formula; space group; system; theory; electronic density of states near the Fermi level (within about 0.4 eV) [states/eV per atom]
orthorhombic PtSi; Pnma; (010) surface, 9.1 Å film; PBEsol; 0.378
InGaAsSb; R3m; substitutional Ge impurity at the As site (GeAs), 1 out of 7; LDA; 0.138
HfZrCN; R3m; substitutional Pb impurity at the Zr site (PbZr), 12.5% Pb-doped; r2SCAN; 0.227
LuThAl6; P-6m2; neutral Lu antisite on the Al site (LuAl) (12-fold site), supercell of 24 atoms; optB88-vdW; 0.434
half-Heusler MgCuBi; F-43m; neutral Bi vacancy, 24-atom cell; PBE+D3; 0.302
ThRhSi3; I4mm; neutral Si vacancy (5-fold site), 25-atom cell; r2SCAN; 0.390
Nb3MoCrN5; P3m1; -; rev-vdW-DF2; 0.430
SrNbO3; R-3m; -; PBEsol; 0.234